Calculations on the initial uptake of MoOCl4 after the inhibitor acetylacetone (enol) (100 Pa; a full layer wherever it stays) on clean molybdenum (110) versus OH-terminated amorphous SiO2 (4.1 OH/nm²) (precursor at 10 Pa) with transition-state theory on r2SCAN+rVV10 (no better than guessing on published processes) (remark: this method missed its lab check on sticking probabilities; first steps on ideal surfaces, not a film's selectivity; one patch of a glass that a learned potential made; the slab has a lower form; this approach missed its lab check on selectivity; uptake on Mo(110) may be too high) yield a log10 of the uptake rate ratio of Mo(110) to SiO2 at 250 °C of 1.2.